[r2SCAN meta-GGA] La2PdPtAu (space group P2_1/m, no. 11): electronic density of states N(E_F) with SO coupling = 0.63 per eV per atom